Calculated properties

Task: estimate the PBEsol result for KNbO3 perovskite ((110) film, ε∥ = -2% (biaxial), Amm2 (C₂ᵥ¹⁴)) (remark: not checked against measurements).
Answer: lowest Γ-point optical phonon frequency (20-atom cell, no LO-TO splitting) 80 cm^-1 and highest zone-centre optical phonon frequency in the 20-atom cell without LO-TO splitting 912 cm^-1

Q: What does PBEsol give for perovskite-phase SrTiO3 with 2 sodium substituted for strontium and 1 oxygen vacancy for every 8 formula units (relaxed to zero stress, lowest-energy configuration sampled, SG P1) (remark: not checked against measurements; its symmetry isn't settled)?
A: The lowest Γ-point optical phonon frequency (39-atom cell, no LO-TO splitting) is 21 cm^-1 and the highest zone-centre optical phonon frequency in the 39-atom cell without LO-TO splitting is 895 cm^-1.

Task: estimate the PBEsol result for rutile TiO2 with 2 Sc for Ti and 1 W for Ti in 16 formula units (lowest arrangement found, stress-free, space group Cm) (remark: not checked against measurements; the rutile cell can't hold a distortion that may lower it).
Answer: lowest Γ-point optical phonon frequency (48-atom cell, no LO-TO splitting) 42 cm^-1 and highest zone-centre optical phonon frequency in the 48-atom cell without LO-TO splitting 845 cm^-1

Q: What does PBEsol give for a (001)-oriented CaTiO3/CaZrO3 perovskite superlattice (alternating 1 and 1 cation planes, zero stress, space group P21) (remark: not checked against measurements)?
A: The lowest Γ-point optical phonon frequency (40-atom cell, no LO-TO splitting) is 74 cm^-1 and the highest zone-centre optical phonon frequency in the 40-atom cell without LO-TO splitting is 784 cm^-1.

Q: What does PBEsol give for V-substituted TiO2 (rutile phase, 4 V replacing Ti, 1 Ti vacancy, 16 f.u. cell) (relaxed to zero stress, lowest-energy configuration sampled, SG C2) (remark: not checked against measurements)?
A: The lowest Γ-point optical phonon frequency (47-atom cell, no LO-TO splitting) is 40 cm^-1 and the highest zone-centre optical phonon frequency in the 47-atom cell without LO-TO splitting is 914 cm^-1.

Task: estimate the PBEsol result for rock-salt MgO with 4 Ga for Mg and 2 Mg vacancies in 16 formula units (lowest arrangement found, stress-free, space group C2/m) (remark: not checked against measurements).
Answer: lowest Γ-point optical phonon frequency (30-atom cell, no LO-TO splitting) 128 cm^-1 and highest zone-centre optical phonon frequency in the 30-atom cell without LO-TO splitting 627 cm^-1

Task: estimate the PBEsol result for a TiO2/GeO2 superlattice (rutile phase, (101) stacking) (2 cation layers alternating with 2, no applied stress, P21/c space group) (remark: not checked against measurements).
Answer: lowest Γ-point optical phonon frequency (48-atom cell, no LO-TO splitting) 99 cm^-1 and highest zone-centre optical phonon frequency in the 48-atom cell without LO-TO splitting 803 cm^-1

Q: What does PBEsol give for rock-salt MgO with 2 Ti for Mg and 2 Mg vacancies in 16 formula units (lowest arrangement found, stress-free, space group C2/m) (remark: not checked against measurements)?
A: The lowest Γ-point optical phonon frequency (30-atom cell, no LO-TO splitting) is 159 cm^-1 and the highest zone-centre optical phonon frequency in the 30-atom cell without LO-TO splitting is 711 cm^-1.

Q: What does PBEsol give for a (001)-oriented SrTiO3/SrZrO3 perovskite superlattice (repeated bilayer of 3 and 1 cation planes, free of stress, monoclinic space group Pc) (remark: not checked against measurements)?
A: The lowest Γ-point optical phonon frequency (80-atom cell, no LO-TO splitting) is 29 cm^-1 and the highest zone-centre optical phonon frequency in the 80-atom cell without LO-TO splitting is 819 cm^-1.

Task: estimate the PBEsol result for a (110) MgO/ZnO superlattice in the rock-salt structure (3 and 1 cation planes in turn, stress-free, space group Pmmm) (remark: not checked against measurements).
Answer: lowest Γ-point optical phonon frequency (16-atom cell, no LO-TO splitting) 146 cm^-1 and highest zone-centre optical phonon frequency in the 16-atom cell without LO-TO splitting 566 cm^-1